DFT results

| Compound | Space group | Theory | Result |
|---|---|---|---|
| V6CrGa | Pm-3, no. 200 | r2SCAN | atomic volume 13 Å3/atom |
| ZrGe2O6 | P-31m, no. 162 | r2SCAN shifted to the HSE06 gap | n(0) 1.97; clamped-ion dielectric permittivity ε(∞) 3.90; n at 589 nm 2.01; long-wavelength birefringence 0.001; 589 nm birefringence 0.003; Abbe number (νd) 44 |
| V6WCr | Cmmm, no. 65 | r2SCAN | DOS(EF) 1.22 per eV per atom |
| LaFeO2(O2) | P-1, no. 2 | r2SCAN+U | distance to the convex hull 234 meV/atom; ρ 5.52 g/cm^3 |